RPBE//rev-vdW-DF2 run on H-covered Ru(10-15) surface (atomic H adlayer), in-plane cell area 1.35 nm² finished: mean reaction energy per adsorbate for forming the adlayer from H2(g), at 0.7 nm⁻² = -0.49 eV, mean reaction energy per adsorbate for forming the adlayer from H2(g), at 3.0 nm⁻² = -0.52 eV, mean reaction energy per adsorbate for forming the adlayer from H2(g), at 5.9 nm⁻² = -0.50 eV, mean reaction energy per adsorbate for forming the adlayer from H2(g), at 8.9 nm⁻² = -0.44 eV, mean reaction energy per adsorbate for forming the adlayer from H2(g), at 11.8 nm⁻² = -0.41 eV, mean reaction energy per adsorbate for forming the adlayer from H2(g), at 14.8 nm⁻² = -0.38 eV
HSE06 run on near-interfacial oxygen vacancy in the SiO2/Si(001) system, 0.0 Å into the Si from interface 1, total charge 0, reaction: Si-Si + H2 → Si-H + H-Si (remark: one path at one site in one model; the products have a lower arrangement; not checked against measurements) finished: relative energy of the final state (zero: separated neutral site and H2 gas molecule) = 0.71 eV
RPBE//r²SCAN+rVV10 run on Cu(110) + 16.7 S/nm² (adsorbed on the bare surface), reaction 1/2 S2(g) → S(surface), surface area of 0.72 nm² per cell (remark: r2SCAN+rVV10 missed its lab check; a rebuilt layer, which a real surface needn't reach) finished: mean differential reaction energy over the range from zero to this coverage = -1.10 eV, incremental reaction energy, averaged from 11.2 per nm² up to this coverage = -0.83 eV
rev-vdW-DF2 run on atomic F overlayer on the N-Ti co-terminated (100) face of TiN, in-plane cell area 1.07 nm² (remark: not checked against measurements; the surface itself rearranges; may be far too high, as forms that rebuild the surface were set aside) finished: mean reaction energy per adsorbate for forming the adlayer from F2(g), at 17.7 nm⁻² = -3.25 eV
ωB97M-V//ωB97X-D3(BJ) run on gas-phase dissociative electron attachment e⁻ + (CH2SiH2)3 → C3H11Si3 (SMILES [CH]1[SiH2]C[SiH2]C[SiH2]1) + H⁻, parent molecule: 1,3,5-trisilacyclohexane (remark: not checked against measurements) finished: thermochemical reaction threshold ΔE(0 K) = 3.44 eV
r²SCAN+rVV10 run on bare (110) face of NiAl, surface Ni atom (bonded to 6 Al and 4 Ni, and to In of the adsorbate; 0.2 Å below the adsorbate-free surface's top heavy atom) beside intact adsorbed InCl3, surface coverage 1.08 nm⁻² finished: length of the shortest nickel–aluminum bond = 2.37 Å, longest Ni–Al bond = 2.55 Å, shortest Ni–Ni bond length = 2.73 Å, largest bonded Ni–Ni distance = 2.97 Å, length of the Ni-In bond to the adsorbed species = 2.45 Å
HSE06 on r²SCAN geometries run on AlSb (F-43m), shear displacement of 1/6[11-2] across the (111) slip plane, slip between the narrowly spaced planes (glide set), 3% out-of-plane tension, p–V-type work against that constant normal stress counted (remark: not checked against measurements) finished: unstable stacking-fault energy, relaxed only along the normal = 1059 mJ/m², generalized stacking fault energy (GSFE) at the end of the slip path, relaxed only normal to the fault plane = 23.7 mJ/m²
CCSD(T)//PBE0-D3(BJ) run on gas-phase reaction B(NHMe)3 → BH(NHMe)2 + HN=CH2 (remark: not checked against measurements) finished: 298 K reaction enthalpy = 169.9 kJ mol⁻¹
LAK on r²SCAN geometries run on 1.5×10²¹ cm⁻³ As-doped Si3Ge (P-4m2 host, Si-site dopant fraction 4.17%), ordered alloy, periodic array of neutral dopants, site beside 2 Si and 2 Ge, at the undoped r2SCAN lattice, site symmetry mm2, no spin-orbit coupling (remark: the same calculation in HSE06 missed its lab check; another form is close in energy, and other methods may prefer it) finished: calculated change in the gap between the host-like VBM and CBM on doping = 0.024 eV
r²SCAN run on H interstitial near the amorphous SiO2/amorphous InGaZnO4 interface, 0.6 Å inside a-SiO2 from interface 2, coordinated by 1 O (q = +1) or 1 Si (q = -1), EF = EV of a-InGaZnO4, H2 molecule reference (remark: one site in one model; its depth differs with its charge; not checked against measurements) finished: ΔHf (q = -1) = 2.63 eV
transition-state theory with Eckart tunneling on PW6B95-D3(BJ)//ωB97X-D3(BJ) run on gas-phase reaction Si(CH3)3(NHSi(CH3)3) + HOSiH2OSiH2OH → Si(CH3)3(OSiH2OSiH2OH) + Si(CH3)3(NH2), second reactant: a molecular model of a pair of neighbouring silanols; surface modeled: silica (remark: not checked against measurements; a proton relay through the neighboring OH wasn't searched, and can be far lower) finished: log10 k_HPL at 100 °C (k in cm³/molecule/s) = -25.5, log10 k_HPL at 200 °C (k in cm³/molecule/s) = -24.0, log10 k_HPL at 300 °C (k in cm³/molecule/s) = -23.0, log10 k_HPL at 400 °C (k in cm³/molecule/s) = -22.2
HSE06 on r²SCAN geometries run on a-InGaZnO (In:Ga:Zn = 1:1:2), O atom (bonded to 1 In, 1 Ga and 1 Zn; 3.93 Å from the defect) at interstitial H (charge -1; as a hydroxyl; nearest metals Zn at 2.6 Å, Zn at 2.6 Å, Ga at 2.6 Å, Ga at 2.6 Å and In at 2.9 Å) (remark: such values missed their lab check; a learned potential made the glass; metals trap two of the electrons, and in HSE06 such forms are almost never as stable as charge +1; includes a lasting rearrangement of the glass; the sign means little, as η is near 1) finished: ¹⁷O quadrupole coupling constant (C_Q) = -3.77 MHz
optB88-vdW//rev-vdW-DF2 run on the reaction CH3OH* → CH3* + OH* on Ir(111) (remark: not checked against measurements) finished: ΔE_rxn (species adsorbed separately) = -0.03 eV
r²SCAN run on amorphous In-Ga-Zn oxide (In:Ga:Zn = 3:1:2), Ga atom (bonded to 4 O; 2.97 Å from the defect) at interstitial H (charge +1; as a hydroxyl; nearest metals Zn at 2.4 Å, In at 2.5 Å, In at 2.7 Å, Ga at 3.0 Å and In at 3.0 Å) (remark: such values missed their lab check; a learned potential made the glass) finished: NQCC C_Q for Ga-71 = -8.7 MHz, electric field gradient asymmetry parameter = 0.68
r²SCAN run on t-phase Hf0.5Zr0.5O2 (space group P42/nmc) with 6.25 cation% Gd and 6.25 cation% Ta, unstressed, disorder represented by a single Hf14Zr14Gd2Ta2O64 quasirandom cell (remark: the same calculation in r2SCAN+rVV10 missed its lab check; the tetragonal cell is distorted, and is tetragonal only on average; linear only in small fields) finished: tr(ε^S)/3 (static, relative) = 54.4, lowest principal static dielectric constant at constant strain = 19.6, intermediate principal clamped static permittivity ε^S = 63.2, ε_max^S (static, largest principal value) = 80.5
PBEsol ΔSCF on r²SCAN+rVV10 geometries run on amorphous Al2O3 with 7.2 OH per nm², O atom (bonded to C and Ti; accepting an H bond from O; one of 3 alike) of intact adsorbed Ti(OMe)4, coverage 0.90 per nm² (remark: its lab check passed, but had no case like this; one small patch, and a learned potential made the glass; the surface is metastable, as it has a lower form) finished: O 1s binding energy (referenced to the vacuum level of the adsorbate-free surface, calibrated to one measured line) = 537.17 eV, ΔBE(O 1s) vs. the substrate peak = 1.13 eV